First-principles data

With r2SCAN+rVV10, we obtain for a surface Si atom (bonded to 2 Si, and to F and N of the adsorbate; 3.0 Å below the adsorbate-free surface's top heavy atom) beside reacted NF3 (split into N (on Si) and 3 × F (on Si)) on Si(100)-(2×1):H,NH2 with one of each on every dimer and all NH2 along the same edge of the row (areal coverage of 0.85 per square nanometer) (remark: other products may be lower) a d_min(Si–Si) of 2.33 angstrom, an upper end of the Si–Si bond-length range of 2.38 angstrom, a bond length between surface Si and adsorbate F of 1.63 angstrom and a bond length between surface Si and adsorbate N of 1.73 angstrom.